DFT results

| crystal | symmetry | system | functional | remark | result |
|---|---|---|---|---|---|
| NH2/NH-terminated β-Si3N4(0001) with 6.0 NH2 nm⁻² and 6.0 NH nm⁻² | - | surface N atom (bonded to 2 H and Si, and to Al of the adsorbate; level with the adsorbate-free surface's top heavy atom; one of 2 alike) beside the adsorbed product of the step N-AlMe(OiPr)* + NH3 → N-Al(NH2)(OiPr)* + CH4 (earlier: AlMe2(OiPr) monomer binds at N-H and loses Me as CH4), adsorption density 0.67 nm⁻² | r2SCAN on r2SCAN+rVV10 geometries | the product may have lower forms | Bader charge of N (ground state) -1.69 e; Bader charge of N (with the core hole, counting its charge) -1.46 e; range of the initial-state N 1s shifts over the like atoms (highest less lowest) 0.24 eV |
| S at the symmetric Σ9 (114)[1-10] tilt GB in Cu (fcc) | - | substitutional at Cu site, 3.69 solute atoms/nm² | r2SCAN + Landauer transport | this method missed its lab check on pure metals' clean boundaries; a lower structure may exist; may not be converged | specific resistance added to the clean boundary's 0.342 fΩ m²; specific resistance 0.460 fΩ m²; mean electron reflection probability 34.2 %; Landauer conductance per area 0.7444 ×10¹⁵ S/m² |
| freestanding (101)-oriented rutile TiO2 (P42/mnm) film 6 cation layers thick | - | ε_xx = ε_yy = -2%, clean slab | HSE06 on r2SCAN+rVV10 geometries | this method missed its lab check; the k-mesh can miss a band edge | ionisation energy (from the bulk band edge, mean of both faces) 7.68 eV |
| 1.0×10²¹ cm⁻³ Sb-doped SiC (polytype 4H, P63mc, Si-site dopant fraction 2.08%) | - | periodic neutral impurity centers of 3m symmetry, hexagonal site with a first shell of 4 C, pristine r2SCAN lattice vectors, non-SOC calculation | HSE06 on r2SCAN geometries | not checked against measurements; another form is close in energy, and other methods may prefer it | shift of the valence band edge on doping (aligned at the host's cores) -0.041 eV; spectral weight kept by the valence band edge 99 %; share of the valence band edge on Sb 0.8 %; shift of the conduction band edge on doping (aligned at the host's cores) -0.093 eV; spectral weight kept by the conduction band edge 99 %; share of the conduction band edge on Sb 7.2 % |
| F interstitial in amorphous In-Ga-Zn-O (In:Ga:Zn = 1:3:2) | - | site where it relaxes to a fluoride ion in charge state -1, d(F–In) = 2.12, 2.39 Å, d(F–Zn) = 2.35 Å, E_F = E_CBM, μ_F = ½E(F2) | HSE06 | a learned potential made the glass; not checked against measurements; one site in one model | formation energy (charge -1) -3.43 eV |
| wurtzite aluminum nitride | P6_3mc, No. 186 | boron atom occupying an aluminum lattice site (B_Al), charge +1, spin 1/2, about Cs symmetry, nucleus: N with 3 Al at 1.88 to 1.90 Å, with the most spin | r2SCAN on HSE06 geometries | in a test radical the isotropic part was over 25% off the all-electron value | isotropic ¹⁴N hyperfine coupling a 46.9 MHz; axial ¹⁴N hyperfine coupling b (A∥ = a + 2b) 36.3 MHz |
| Si vacancy on CrB-structured LuSi(010) with Lu termination | - | most stable bulk-truncated termination | PBEsol + transition-state theory with r2SCAN vibrations | the same calculation in r2SCAN missed its lab check on pure metals' adatoms; uses lower magnetic states in which it wasn't relaxed; this ideal face wouldn't be stable in equilibrium | log10 of the defect's own diffusion coefficient in cm²/s at 300 °C (along [001]) -26.6; log10 of the surface mass-transport diffusivity δD in cm³/s at 100 °C (along [001], stoichiometric crystal) -71.5; log10 of the surface mass-transport diffusivity δD in cm³/s at 300 °C (along [001], stoichiometric crystal) -49.1; log10 of the surface mass-transport diffusivity δD in cm³/s at 400 °C (along [001], stoichiometric crystal) -42.9 |
| gas-phase reaction SiCl3(CH2CH2CH3) + HOSiH2OSiH2OH → SiCl2(CH2CH2CH3)(OSiH2OSiH2OH) + HCl | - | second reactant: a molecular model of a pair of neighbouring silanols; surface modeled: silica | ωB97M-V//ωB97X-D3(BJ) | not checked against measurements | reaction enthalpy at 298 K -44.6 kJ/mol; Gibbs energy of reaction at 100 °C and 1 bar -26.7 kJ/mol; Gibbs energy of reaction at 200 °C and 1 bar -21.0 kJ/mol; Gibbs energy of reaction at 300 °C and 1 bar -15.3 kJ/mol; Gibbs energy of reaction at 400 °C and 1 bar -9.5 kJ/mol |
| MoBr(CO)2 + Br⁻ channel of DEA to gaseous MoBr2(CO)2 | - | - | PBE0-D3(BJ)//ωB97X-D3(BJ) | not checked against measurements; a ground state's spin is unsure | thermochemical threshold energy at 0 K 0.21 eV |
| hcp-Ru STGB (10-13)[1-210] with Mn solute | - | 0.67 nm² per solute atom | r²SCAN | only its sign was checked against measurements; the host has moments that may be an artifact | Rice-Wang change in the work of separation per solute atom (negative if embrittling) (solute left where the cleavage finds it) -0.60 eV; change in the work of separation per area (solute left where the cleavage finds it) -0.14 J/m² |
| free-standing HfO2 slab (parent phase: polar orthorhombic Pca21, orientation: (011), cation layers: 8) | - | ε_biaxial = +1.5%, 1 OH⁻(ads) on P+ and 1 H⁺(ads) on P− per cell of area 38 Å², polar axis ∥ [001] | r2SCAN+rVV10 | not checked against measurements | polar displacement in the film's middle as a share of the bulk's (along the bulk's direction) 108 %; polar displacement of the cations relative to the anions in the film's middle (in-plane magnitude) 0.212 Å; polar displacement of the cations relative to the anions in the film's middle (toward the positive face) 0.211 Å |
| molybdenum | Im-3m, No. 229 | substrate-free layer, 4.01 nm thick, parallel to the (110) plane, thickness 18 ML, temperature 300 K, current direction [001] | RPBE on rescaled r2SCAN geometries | not checked against measurements | ballistic conductance per width 64.9 G₀/nm; ballistic conductance per cross-sectional area 1.24 ×10¹⁵ S/m²; ratio to the bulk's ballistic conductance per area 0.999; ratio to the bulk's conductivity (at the same constant relaxation time) 0.911 |
| the aqueous cleavage of the Ge-Si bond of Ge(SiH3)(OH)2-SiH3 (a cluster model of SiGe) by F⁻ with NH4⁺ | - | 3 further explicit waters, etchant at 1 mol/L, its parts already together, associative path | ωB97M-V/SMD//B3LYP-D4 | this method missed its lab check | Gibbs energy of the reactant complex relative to the separated reactants (25 °C) 16.8 kJ/mol; Gibbs energy of the first transition state relative to the separated reactants (Ge-F forms, 25 °C) 31.7 kJ/mol; Gibbs energy of the first intermediate relative to the separated reactants (adduct, 25 °C) 25.5 kJ/mol; Gibbs energy of the second transition state relative to the separated reactants (Ge-Si breaks, 25 °C) 126.0 kJ/mol; Gibbs energy of the second intermediate relative to the separated reactants (with the bond broken and a new group on the center, 25 °C) 120.2 kJ/mol; Gibbs energy of the third transition state relative to the separated reactants (2 H transfers, 25 °C) 135.8 kJ/mol |
| Si–H bond-breaking reaction of the model silicon cluster SiH(SiH3)2-H with water in the aqueous phase | - | associative pathway in pure water, 4 extra explicit H2O | ωB97M-V/C-PCM//B3LYP-D4 | this method missed its lab check | Gibbs energy barrier at 25 °C (largest rise from the reactants or any minimum reached first) 136.2 kJ/mol; log10 of the Eyring rate per bond in s⁻¹ (25 °C, in pure water) -11.1 |
| wurtzite gallium nitride | - | iron atom occupying a gallium lattice site next to a vacant gallium site (Fe_Ga–Va_Ga), charge -2, spin 3, about C1 symmetry, nucleus: N with 3 Ga at 1.92 to 1.93 Å, 3.88 Å from the atom with the most spin | r2SCAN on HSE06 geometries | - | quadrupole coupling eQVzz/h of ¹⁴N 3.58 MHz; net spin on the atom (in its Voronoi cell) 0.785 electrons |
| the reaction Al(CH3)2ClF* + RuF4* → Ru(CH3)F4* + Al(CH3)ClF* on Al-terminated RuAl(100) | - | - | r2SCAN+rVV10//rev-vdW-DF2 | this method puts whole depositions too far uphill | reaction energy (each species adsorbed separately) 0.15 eV |
| otherwise H-covered Si0.75Ge0.25(001)-2×1, strained to the lattice of Si (−1.0%) | - | reaction SiHCl3(g) → SiHCl2* + Cl* (dissociative adsorption; SiHCl2 goes to the Ge atom and Cl to the Si atom) at the two atoms of one dimer (bare Si and bare Ge), 2.36 nm² cell | r2SCAN+rVV10 | one random arrangement of the alloy | length of the new Si-Ge bond in the product 2.37 Å; length of the new Cl-Si bond in the product 2.08 Å |
| gas-phase dissociative ionization e⁻ + MoCp2Me → MoCpMe + Cp⁺ + 2 e⁻ | - | - | ωB97M-V//ωB97X-D3(BJ) | not checked against measurements | thermochemical threshold energy at 0 K 12.51 eV |
| amorphous InGaZnO4 | - | O atom (neighbours Ga at 1.85 Å (which has 4 O), Zn at 1.87 Å (3 O), Zn at 1.95 Å (4 O); 3.82 Å from the defect) at an O vacancy holding one H (charge +1; as H on metal; the missing O was bonded to 2 In and 1 Zn; nearest metals In at 2.0 Å, In at 2.2 Å, Zn at 2.6 Å, Ga at 3.4 Å and Ga at 3.6 Å) | HSE06 ΔSCF on r2SCAN geometries | not checked against measurements; a learned potential made the glass; includes a lasting rearrangement of the glass; without the cell's charged background, about 0.2 eV higher per unit of positive charge | core-level O 1s binding-energy shift (relative to its element's mean in the defect-free film) 0.68 eV |
| amorphous indium-gallium oxide (1:1 In:Ga) | - | O atom (bonded to 1 In and 2 Ga at 1.86 to 2.18 Å), no defects, quench #3 | r²SCAN | such values missed their lab check; a learned potential made the glass | quadrupole coupling C_Q of ¹⁷O 5.67 MHz; field-gradient asymmetry η 0.73 |
| rocksalt-structured GaN with 16.7% of its cation sites taken by Zn and 16.7% by Zr | - | zero stress, one Ga32Zn8Zr8N48 special quasirandom structure (SQS) | LDA | the same calculation in r2SCAN+rVV10 missed its lab check | energy relative to the wurtzite phase 504.5 meV per formula unit |
| gas-phase dissociative electron attachment e⁻ + BMe(NMe2) → B(NMe2) + CH3⁻ | - | - | ωB97M-V//ωB97X-D3(BJ) | not checked against measurements | thermochemical threshold energy at 0 K 2.76 eV |
| gas-phase reaction Ru(EtCp)Me(CO)2 + SiH4 → Ru(EtCp)H(CO)2 + SiH3Me | - | - | transition-state theory on CCSD(T)//PBE0-D3(BJ) | not checked against measurements; oxidative addition wasn't searched | log10 of the rate per molecule in s⁻¹ under 100 Pa of the co-reactant (200 °C) -22.5; log10 of the rate per molecule in s⁻¹ under 100 Pa of the co-reactant (300 °C) -18.2; log10 of the rate per molecule in s⁻¹ under 100 Pa of the co-reactant (400 °C) -15.2 |
| gaseous YCp2(NMe2) | - | - | PBE0-D3(BJ) | - | shortest Y-C distance (centre to ligand) 2.635 Å; longest Y-C distance (centre to ligand) 2.653 Å; Y-N distance (centre to ligand) 2.178 Å; intrinsic atomic orbital charge on the central Y 1.26 e; Bader charge on the central Y 1.99 e |